Simulation summary

| Compound | Symmetry | Case | Theory | Typical distance from Cu to the nearest Cu [Å] | Typical distance from Cu to the nearest W [Å] | Typical distance from W to the nearest W [Å] |
|---|---|---|---|---|---|---|
| W | Im-3m | randomly placed Cu atoms on W sites, 6.0 per 100 lattice sites | DFT (PBEsol) | 3.20 | 2.69 | 2.69 |